DFT results

gaseous LaEtCl2
functional: PBE0-D3(BJ)
La-C bond distance, center to ligand: 2.411 Å
La-Cl bond distance, center to ligand: 2.602 Å
partial charge on the central La from IAO population analysis: 1.15 e
Bader charge of the central La atom: 1.98 e